formula & space group & system & experiment & method & remark & result \\
\hline
hexagonal Cs2TiPCl & P-6m2, #187 & - & - & r²SCAN & - & lattice constant a 4.298 Å; lattice constant c 11.64 Å \\
Ru2GeSi & P21 & (001) surface, 14.5 Å film & - & PBEsol & doubtful: it includes the strain energy of another functional's geometry & surface energy 2.43 J/m² \\
monoclinic LiGaSeS & Cm, #8 & - & - & PBE & - & volume 22.3 Å³ per atom \\
RuGe & Pm-3m & - & - & r²SCAN & - & lattice constant a 3.012 Å; density 10.55 g/cm³; mean distance to the nearest neighbour 2.609 Å; shortest distance between two atoms 2.609 Å \\
lautite (CuAsS) & Pnma & (010) surface, 5.6 Å film & - & LDA & - & theoretical smallest direct gap 0.938 eV \\
hexagonal NaAuTe & P6_3/mmc, #194 & (11-20) face, t_film = 9.4 Å & - & PBE+D4 & - & electron affinity 3.18 eV \\
cubic Cs4I3Br & Pm-3m, #221 & - & - & PBEsol & - & bulk modulus 10 GPa \\
B1 ZrN & - & - & - & PBEsol & - & density of states within about 0.4 eV of the Fermi level 0.304 states/eV per atom \\
rhombohedral CaCl2 & R-3m, #166 & atomically thin sheet, 3-layer slab & - & rev-vdW-DF2 & - & ionization potential 8.08 eV \\
orthorhombic SiGe & Imm2, #44 & V_Si^0 center (site 3 of 5), 30-atom simulation cell & - & PBEsol & - & theoretical gap between filled and empty levels 0.000 eV \\
hexagonal WMo3Te8 & P-6m2, #187 & V_Te^0 center (site 4 of 4), 36-atom simulation cell & - & HSE06@PBE & - & theoretical widest gap near the Fermi level 0.819 eV; theoretical gap between filled and empty levels 0.819 eV \\
orthorhombic GeSi3O8 & Cmmm, #65 & - & - & r²SCAN & - & lattice constant a 5.972 Å; lattice constant b 6.018 Å; lattice constant c 5.454 Å \\
tetragonal Cu2AlGaS4 & I-4, #82 & V_Cu^0 center (site 2 of 2), relative to the pure elements, supercell of 32 atoms & - & r²SCAN+rVV10 & doubtful: it includes the strain energy of another functional's geometry & formation energy 0.95 eV \\
zinc-blende AlN & - & V_Al^0 center, 54-atom simulation cell & - & revPBE & - & net spin moment of the cell 3 μB; largest spin moment on one atom 0.634 μB \\
stishovite (SiO2) & P42/mnm & (001) surface, 6.7 Å film & SiO2 (phase not stated): mean surface energy 0.287 J/m² & r²SCAN & doubtful: it includes the strain energy of another functional's geometry & surface energy 3.09 J/m² \\
Te & P3121 & (0001) surface, 8.0 Å film & - & PBEsol & - & surface energy 0.75 J/m² \\
hexagonal LiCl & P6_3mc, #186 & (11-20) face, t_film = 13.7 Å & - & r²SCAN & - & ionization potential 7.94 eV \\
monoclinic Ga3AlAs2P2 & Cm, #8 & (010) face, t_film = 9.8 Å & - & SevenNet-l3i5+D3(BJ) (machine-learned potential) & - & surface energy 0.96 J/m² \\
orthorhombic NbCoPb & Imm2, #44 & ε_biaxial = +3%, strain plane (110) & - & LAK & - & theoretical widest gap near the Fermi level 1.025 eV; theoretical gap between filled and empty levels 1.025 eV \\
trigonal SeS3 & P3_121, #152 & - & - & PET-MAD-S 1.6+D3(BJ) (machine-learned potential) & - & formation energy -0.04 eV per atom \\
orthorhombic InGa2P3 & Cmc2_1, #36 & (110) face, t_film = 7.8 Å & - & PBE & - & ionization potential 5.43 eV \\
MnP-type PtGe & Pnma & (100) surface, 11.6 Å film & - & PBE & - & work function 4.76 eV \\
monoclinic InGaAl2P4 & Pm, #6 & - & - & GFN1-xTB (tight binding) & - & volume 22.7 Å³ per atom \\
α-Ta2C & - & (11-20) face, t_film = 6.2 Å & - & PBE & - & work function 3.61 eV \\